First-principles data

[DFT-r2SCAN] SrMg3 in R-3m: optical dielectric constant (real part, 633 nm) = -12, imaginary part of the dielectric function at 633 nm = 11
[DFT-r2SCAN] tetragonal AlHf₄P in P4/mcc: optical dielectric constant (real part, 633 nm) = 3.6, imaginary part of the dielectric function at 633 nm = 20